Crystal, Symmetry, Theory, Remark, Energy of mixing from CoAgCu and CoAgRu in the P2/m structure [meV/atom]
Co4Ag4Cu3Ru, Cm, DFT (r2SCAN), doubtful: the cell and its end members may not have kept one structure, 5.318